Simulation summary

DFT (PBEsol) predicts that orthorhombic NbCoSi₂ (space group Pmmm, #47) (lattice fixed to that of HfCoSi₂) has a near-Fermi-level density of states (DOS, window half-width ≈ 0.2 eV) of 0.752 states/eV per atom, an average Fermi velocity of 2.827 10⁵ m/s and a maximum spin magnetic moment on a single atom of 0.000 μB.

GFN1-xTB (tight binding) gives trigonal TiPtSe₄ (space group P-3m1, #164) (biaxial ε∥ = +2%, (0001) plane) (remark: doubtful: it relaxed to a cell whose proportions differ from the given one's by over 8%) a near-Fermi-level density of states (DOS, window half-width ≈ 0.2 eV) of 0.873 states/eV per atom, an E_strain of 5.478 meV per atom and an average in-plane stress (tensile positive) of 2.117 GPa.

DFT-LDA gives WCrCN (space group I-4m2) (at 6 GPa) a near-Fermi-level density of states (DOS, window half-width ≈ 0.2 eV) of 0.666 states/eV per atom, a spin polarisation of the electronic states near the Fermi level of 12.32 % and a maximum spin magnetic moment on a single atom of 1.575 μB.

DFT (PBE) predicts that monoclinic Sr₂RuSnO₆ (space group C2/m, #12) ((100)-plane biaxial strain: +2%, cell clamped out of plane) has a near-Fermi-level density of states (DOS, window half-width ≈ 0.2 eV) of 0.507 states/eV per atom, a spin polarisation of the electronic states near the Fermi level of -99.81 %, a maximum spin magnetic moment on a single atom of 1.408 μB and an average in-plane stress (tensile positive) of 6.310 GPa.

DFT (r2SCAN) predicts that trigonal In₂GaAs₂Sb (space group P-3m1, #164) (biaxial ε∥ = -0.8%, (0001) plane) has a near-Fermi-level density of states (DOS, window half-width ≈ 0.2 eV) of 0.425 states/eV per atom, an E_strain of 1.029 meV per atom and an average in-plane stress (tensile positive) of -0.905 GPa.

DFT (r2SCAN) gives ZrHf2Si2Ge (space group Cmmm) (at 15 GPa) a near-Fermi-level density of states (DOS, window half-width ≈ 0.2 eV) of 0.363 states/eV per atom.

DFT-LDA predicts that CsCl-type ErCd has a near-Fermi-level density of states (DOS, window half-width ≈ 0.2 eV) of 5.352 states/eV per atom, an average Fermi velocity of 0.678 10⁵ m/s, a spin polarisation of the electronic states near the Fermi level of -88.94 % and a maximum spin magnetic moment on a single atom of 2.338 μB.

BLYP gives orthorhombic Ni₂PdIn₃ (space group Cmmm, #65) (biaxial ε∥ = +3%, (001) plane) a near-Fermi-level density of states (DOS, window half-width ≈ 0.2 eV) of 0.556 states/eV per atom.

DFT (PBE) predicts that ZrTiVN3 (space group P3m1) (-3% biaxial strain in the (11-20) plane) has a near-Fermi-level density of states (DOS, window half-width ≈ 0.2 eV) of 0.502 states/eV per atom.

DFT (PBE) predicts that SbIn2Bi3 (space group P-6m2) (-1.5% biaxial strain in the (10-10) plane) (remark: doubtful: the k-mesh, or the interpolation on it, may be too coarse) has a near-Fermi-level density of states (DOS, window half-width ≈ 0.2 eV) of 0.582 states/eV per atom.

DFT (PBEsol) predicts that orthorhombic YNbCoAu (space group Amm2, #38) has a near-Fermi-level density of states (DOS, window half-width ≈ 0.2 eV) of 0.524 states/eV per atom and an average Fermi velocity of 3.435 10⁵ m/s.

DFT (PBEsol) predicts that cubic niobium dioxide (space group Fm-3m, #225) has a near-Fermi-level density of states (DOS, window half-width ≈ 0.2 eV) of 1.191 states/eV per atom, an average Fermi velocity of 1.879 10⁵ m/s and a ΔE relative to the rutile structure of 167.6 meV per atom.

DFT (PBE) predicts that hexagonal vanadium nitride (space group P6₃/mmc, #194) ((0001)-plane biaxial strain: +1.5%, cell clamped out of plane) has a near-Fermi-level density of states (DOS, window half-width ≈ 0.2 eV) of 0.428 states/eV per atom, an E_strain of 8.563 meV per atom and an average in-plane stress (tensile positive) of 10.46 GPa.

DFT (PBE) predicts that TaNbC2 (space group Imm2) has a near-Fermi-level density of states (DOS, window half-width ≈ 0.2 eV) of 0.807 states/eV per atom and an average Fermi velocity of 3.260 10⁵ m/s.

DFT (PBE) gives cubic niobium phosphide (space group Fm-3m, #225) a near-Fermi-level density of states (DOS, window half-width ≈ 0.2 eV) of 0.721 states/eV per atom and an average Fermi velocity of 6.902 10⁵ m/s.

rev-vdW-DF2 gives trigonal GeSi₂C₃ (space group P3m1, #156) a near-Fermi-level density of states (DOS, window half-width ≈ 0.2 eV) of 0.215 states/eV per atom.

DFT (r2SCAN) gives cubic indium bismuthide (space group Pm-3m, #221) a near-Fermi-level density of states (DOS, window half-width ≈ 0.2 eV) of 0.546 states/eV per atom and an average Fermi velocity of 11.67 10⁵ m/s.

BLYP gives AlW3 (space group R-3m) a near-Fermi-level density of states (DOS, window half-width ≈ 0.2 eV) of 0.682 states/eV per atom and an average Fermi velocity of 4.627 10⁵ m/s.

LAK predicts that orthorhombic TiTaNb₂ (space group Pmmm, #47) has a near-Fermi-level density of states (DOS, window half-width ≈ 0.2 eV) of 1.478 states/eV per atom and an average Fermi velocity of 4.269 10⁵ m/s.

rVV10 gives trigonal ScGe₂GaTe₅ (space group P3m1, #156) (biaxial ε∥ = -1%, (0001) plane) a near-Fermi-level density of states (DOS, window half-width ≈ 0.2 eV) of 0.401 states/eV per atom, an E_strain of 1.047 meV per atom and an average in-plane stress (tensile positive) of -0.573 GPa.

AM05 predicts that CaCd4La (space group F-43m) (on the lattice of BaCd4La) has a near-Fermi-level density of states (DOS, window half-width ≈ 0.2 eV) of 0.538 states/eV per atom.

DFT (r2SCAN) gives hexagonal VHI (space group P6₃/mmc, #194) a near-Fermi-level density of states (DOS, window half-width ≈ 0.2 eV) of 0.782 states/eV per atom, a spin polarisation of the electronic states near the Fermi level of 100 % and a maximum spin magnetic moment on a single atom of 2.619 μB.

DFT (PBEsol) predicts that tetragonal Ta₃W₂Pt₅ (space group P4/mmm, #123) (remark: doubtful) has a near-Fermi-level density of states (DOS, window half-width ≈ 0.2 eV) of 0.708 states/eV per atom.

RPBE predicts that hexagonal ZrMoN₂ (space group P-6m2, #187) has a near-Fermi-level density of states (DOS, window half-width ≈ 0.2 eV) of 0.507 states/eV per atom and an average Fermi velocity of 2.434 10⁵ m/s.